Simulation summary

r2SCAN+rVV10 predicts that an inhibitor layer of 1,2,4-triazole (bound by triazole + OH* → C2H2N3* + H2O) on amorphous HfO2 with 6.7 OH per nm² (1.19 nm² cell, 0.8 molecules per nm²) (remark: one patch of a glass that a learned potential made) has a mean d_N-Hf at the adsorbate-surface interface of 2.28 Å, a mean Bader charge of the largest adsorbed fragment of a molecule of -0.71 e and a change in the cell's dipole moment from the uninhibited surface (positive if its positive end points outward) of -0.31 e Å.